pair of bare Cu(111) and, as its reference, amorphous SiO$_{2}$ with 4.1 OH/nm², initial uptake of HfCl4 after the inhibitor trichloro(propyl)silane (100 Pa; a layer with a one-molecule gap in each cell wherever it stays), p$_{precursor}$ = 10 Pa / transition-state theory on rev-vdW-DF2//r2SCAN+rVV10 (no better than guessing on published processes) (remark: this method missed its lab check on sticking probabilities; first steps on ideal surfaces, not a film's selectivity; one patch of a glass that a learned potential made; the limits are for a further step that takes 1 s or no time; the slab has a lower form; this approach missed its lab check on selectivity; uptake on Cu(111) is rough) / minimum log10 ratio of the uptake rate on Cu(111) to that on SiO$_{2}$ at 150 °C -8.7 / minimum log10 ratio of the uptake rate on Cu(111) to that on SiO$_{2}$ at 250 °C -9.8 / minimum log10 ratio of the uptake rate on Cu(111) to that on SiO$_{2}$ at 350 °C -10.1 / upper bound of log_10(r_Cu(111)/r_SiO$_{2}$), r = uptake rate, at 150 °C 0.1 / upper bound of log_10(r_Cu(111)/r_SiO$_{2}$), r = uptake rate, at 250 °C 0.4 / upper bound of log_10(r_Cu(111)/r_SiO$_{2}$), r = uptake rate, at 350 °C 0.9